Computed values

According to PBEsol, marcasite-type RuN2 has a near-Fermi-level density of states (DOS, window half-width ≈ 0.2 eV) of 0.379 states/eV per atom.

According to SCAN, Ba8Ge2AsP [I4/mmm, tetragonal] (remark: doubtful: it includes the strain energy of another functional's geometry) has a ΔEf of -0.77 eV per atom.